With r2SCAN, we obtain for Fe2MnAl (space group I4mm) (remark: elastically unstable) a theoretical density of 6.35 g/cm^3.
With r2SCAN, we obtain for Ba2Mg3AgGe4 (space group P-4m2) a theoretical density of 5.09 g/cm^3.
Calculations on ordered YPd2In0.5Ga1.5 (space group P-4m2) with r2SCAN (remark: elastically unstable) yield a theoretical density of 8.13 g/cm^3.
With r2SCAN, we obtain for MnCo3 (space group Pmmn) a theoretical density of 8.27 g/cm^3.